{"compound": "bare α-Al2O3(0001)", "system": "surface Al atom (bonded to 3 O, and to N of the adsorbate; 0.3 Å above the adsorbate-free surface's top heavy atom) beside intact adsorbed NH3, coverage 0.73 per nm²", "method": "PBEsol ΔSCF on r²SCAN+rVV10 geometries", "Al 2p3/2 relative binding energy (substrate line set to zero) [eV]": -0.14}